Computed values

[r2SCAN on HSE06 geometries] alpha-Al2O3 in R-3c, Ca on Al's site next to interstitial Cu, charge +2, spin 1, about C1 symmetry, nucleus: Ca with 6 O at 2.05 to 2.33 Å, part of the defect, 3.88 Å from the atom with the most spin (remark: the isotropic part lacks core polarization): isotropic ⁴³Ca hyperfine coupling a = -0.26 MHz, axial ⁴³Ca hyperfine coupling b (A∥ = a + 2b) = -0.38 MHz
[DD-PBE0 on HSE06 geometries] cubic Y2O3 in #206, Ca_Y–N_O pair, charge +2, spin 1, on the Y site with 6 O at a mean 2.28 Å, about C1 symmetry, nucleus: Ca with 5 O at 2.22 to 2.39 Å and 1 N at 2.45 Å, part of the defect, 2.45 Å from the atom with the most spin (remark: the isotropic part lacks core polarization): isotropic ⁴³Ca hyperfine coupling a = 2.13 MHz, axial ⁴³Ca hyperfine coupling b (A∥ = a + 2b) = -0.79 MHz
[PBEsol on HSE06 geometries] wurtzite AlN, Ca_Al–Si_Al pair, charge +1, spin 1/2, about C1 symmetry, nucleus: Ca with 5 N at 2.17 to 2.88 Å, part of the defect, 2.22 Å from the atom with the most spin (remark: the isotropic part lacks core polarization): isotropic ⁴³Ca hyperfine coupling a = 4.26 MHz, axial ⁴³Ca hyperfine coupling b (A∥ = a + 2b) = -8.26 MHz
[PBEsol on HSE06 geometries] β-Ga2O3 in C2/m, Ca on Ga's site, charge +1, spin 1, on the Ga site with 6 O at a mean 2.00 Å, about C1 symmetry, nucleus: Ca with 6 O at 2.16 to 2.31 Å, part of the defect, 2.31 Å from the atom with the most spin (remark: the isotropic part lacks core polarization): isotropic ⁴³Ca hyperfine coupling a = 1.52 MHz, axial ⁴³Ca hyperfine coupling b (A∥ = a + 2b) = -0.12 MHz
[DD-PBE0 on HSE06 geometries] monoclinic ZrO2 in #14, Ca_Zr–H_i pair, charge 0, spin 1/2, about C1 symmetry, nucleus: Ca with 1 H at 2.21 Å and 7 O at 2.22 to 2.50 Å, part of the defect, 2.5 Å from the atom with the most spin (remark: this charge is never the stable one; the isotropic part lacks core polarization): isotropic ⁴³Ca hyperfine coupling a = -0.11 MHz, axial ⁴³Ca hyperfine coupling b (A∥ = a + 2b) = -1.13 MHz